Calculated properties

At the DFT (r2SCAN) level, Ru2RhNi2Ti5 (R-3m) shows an atomic volume of 14.1 A^3/atom.
At the B1WC level, ordered Mg0.5Zn0.5S0.25Te0.75 (R3m) shows a computed band-gap energy of 1.38 eV.
At the MACE-MPA-0 (machine-learned potential) level, LaRh2P (Cmmm) shows a bulk elastic modulus of 143 GPa.
According to r²SCAN+D3(BJ)-ATM, C18H18Br2N2O2 (P-1) has an orientationally averaged effective hole mass (harmonic average) of 3.836 m_e.